TiAl$_{7}$ (Fm$\bar{3}$m) was studied in EAM (force field) (remark: without LO-TO splitting), where its maximum zone-center phonon frequency (no LO-TO splitting) equals 304 cm-1.

Within r2SCAN, TaVMoRu (P4mm) (+1.5% biaxial strain in the (100) plane) (remark: without LO-TO splitting) is found to have a maximum zone-center phonon frequency (no LO-TO splitting) of 298 cm-1.

Within PBEsol, LaCuSnS$_{3}$ (P2$_{1}$/m) (-1% biaxial strain in the (001) plane) (remark: without LO-TO splitting) is found to have a maximum zone-center phonon frequency (no LO-TO splitting) of 295 cm-1.

HfNbZn$_{2}$ (Fm$\bar{3}$m) was studied in PET-OMAD-S (machine-learned potential) (remark: without LO-TO splitting), where its maximum zone-center phonon frequency (no LO-TO splitting) equals 194 cm-1.

Cs$_{2}$PdF$_{6}$ (P$\bar{3}$m1) (at 5 GPa) was studied in PBEsol (remark: without LO-TO splitting), where its maximum zone-center phonon frequency (no LO-TO splitting) equals 592 cm-1.

Ca$_{2}$MgNAs (P4/mmm) was studied in PET-OMAD-S (machine-learned potential) (remark: without LO-TO splitting), where its maximum zone-center phonon frequency (no LO-TO splitting) equals 570 cm-1.

α-PtO$_{2}$ (P$\bar{3}$m1) was studied in LDA (remark: without LO-TO splitting), where its maximum zone-center phonon frequency (no LO-TO splitting) equals 580 cm-1. Experimentally, it has a highest zone-centre phonon of 560 cm⁻¹ (α, Eg, highest of Raman-active modes only, Raman scattering).

Within r2SCAN, CuGaW$_{2}$O$_{6}$ (R3) (+0.8% biaxial strain in the (0001) plane) (remark: without LO-TO splitting) is found to have a maximum zone-center phonon frequency (no LO-TO splitting) of 665 cm-1.